We ran r2SCAN+rVV10 on ClHg (space group Cmcm) and found that its magnetic moment per atom is 0.00 Bohr magnetons per atom.

When M'-LuO$_4$Ta is calculated with r2SCAN+U, the magnetic moment per atom is 0.00 Bohr magnetons per atom.

We ran r2SCAN on ReV$_5$W$_2$ (space group P4/mmm) and found that its magnetic moment per atom is 0.00 Bohr magnetons per atom.

We ran r2SCAN on Ba$_2$FeO$_6$Pb (space group I4mm) and found that its magnetic moment per atom is 0.00 Bohr magnetons per atom.

When ClGdI$_2$ (space group C2/m) is calculated with r2SCAN+rVV10, the magnetic moment per atom is 0.00 Bohr magnetons per atom.

We ran r2SCAN on CuLiO$_4$U (space group Imma) and found that its magnetic moment per atom is 0.00 Bohr magnetons per atom.

When CrGe$_3$Nd (space group P6$_3$/mmc) is calculated with PBE (remark: 4f moments left out), the magnetic moment per atom is 0.28 Bohr magnetons per atom.

We ran PBE on Cl$_2$Eu$_2$O (space group P$\bar{3}$m1) and found that its magnetic moment per atom is 2.80 Bohr magnetons per atom.

When ClPd (space group Cmcm) is calculated with optB86b-vdW, the magnetic moment per atom is 0.00 Bohr magnetons per atom.

When MgMnNiO$_4$ (space group P4$_1$22) is calculated with r2SCAN+U, the magnetic moment per atom is 0.14 Bohr magnetons per atom.

We ran r2SCAN+rVV10 on KRhSe$_2$ (space group R$\bar{3}$m) and found that its magnetic moment per atom is 0.00 Bohr magnetons per atom.

We ran HSEsol on Te$_3$Y$_2$ (space group Fddd) and found that its magnetic moment per atom is 0.00 Bohr magnetons per atom.

When Ba$_3$Li$_4$N (space group P6$_3$/m) is calculated with r2SCAN, the magnetic moment per atom is 0.00 Bohr magnetons per atom.

When Eu$_2$GeS$_4$ (space group P2$_1$) is calculated with r2SCAN+rVV10, the magnetic moment per atom is 2.00 Bohr magnetons per atom.

We ran r2SCAN on CFe$_6$MnZn (space group I$\bar{4}$m2) and found that its magnetic moment per atom is 2.02 Bohr magnetons per atom.

When RbSc2O3F (space group P21/m) is calculated with r2SCAN+rVV10, the magnetic moment per atom is 0.00 Bohr magnetons per atom.

When AlMn$_2$O$_6$Rb (space group C2/m) is calculated with r2SCAN+rVV10 (remark: the magnetic order is undecided), the magnetic moment per atom is 0.60 Bohr magnetons per atom.

We ran r2SCAN on defect chalcopyrite Al$_2$CdTe$_4$ (space group I$\bar{4}$) and found that its magnetic moment per atom is 0.00 Bohr magnetons per atom.

We ran r2SCAN on B$_2$BeS$_4$ (space group I$\bar{4}$) and found that its magnetic moment per atom is 0.00 Bohr magnetons per atom.

We ran r2SCAN on Fe$_3$La$_4$O$_{12}$ (space group R$\bar{3}$) and found that its magnetic moment per atom is 0.00 Bohr magnetons per atom.

We ran r2SCAN+D4 on Br$_{10}$Cl$_2$N$_4$P$_4$ (space group P$\bar{1}$) and found that its magnetic moment per atom is 0.00 Bohr magnetons per atom.

When Tl3Au4Te3 (space group P-1) is calculated with PBEsol, the magnetic moment per atom is 0.00 Bohr magnetons per atom.

We ran r2SCAN on Li2Hf2As3 (space group R-3m) and found that its magnetic moment per atom is 0.00 Bohr magnetons per atom.

When LiNbO3 (space group Ama2) is calculated with r2SCAN, the magnetic moment per atom is 0.00 Bohr magnetons per atom.

We ran r2SCAN on Al$_4$Ni$_3$Si$_3$ (space group Im$\bar{3}$m) and found that its magnetic moment per atom is 0.00 Bohr magnetons per atom.

When ordered PbI$_{1.5}$Cl$_{0.5}$ (space group R3) is calculated with PBE, the magnetic moment per atom is 0.00 Bohr magnetons per atom.

We ran PBE on NaCl-type TeY and found that its magnetic moment per atom is 0.00 Bohr magnetons per atom.

When Li3NbO4 (space group P21/m) is calculated with r2SCAN, the magnetic moment per atom is 0.00 Bohr magnetons per atom.

We ran HSEsol on KInTe (space group Cmcm) and found that its magnetic moment per atom is 0.00 Bohr magnetons per atom.

When RbBiP2O7 (space group Cm) is calculated with r2SCAN, the magnetic moment per atom is 0.00 Bohr magnetons per atom.

When Cr$_2$CsF$_6$ (space group C2) is calculated with PBE+U, the magnetic moment per atom is 0.00 Bohr magnetons per atom.

We ran r2SCAN on BF$_3$Ga$_2$O$_3$ (space group P2$_1$2$_1$2) and found that its magnetic moment per atom is 0.00 Bohr magnetons per atom.